Simulation summary

formula, space group, method, calculated band gap [eV]
SrHSCl, P6₃mc, DD-r2SCANH, 6.9